First-principles data

According to r2SCAN meta-GGA, neutral antisite Co on the Ir sublattice (Co_Ir) in cubic W6IrCo (Pm-3) (32-site supercell) has a mean radial displacement of the defect's first coordination shell (positive outward) of -0.037 Å and a max. displacement of host atoms of 0.039 Å. At the HSE06 hybrid DFT level, a neutral S-site vacancy (V_S) (site 2 of 3) in monoclinic Zn2SSe (Cm) (36-atom supercell, referenced to the pure elements) shows a defect formation enthalpy ΔHf of 3.99 eV.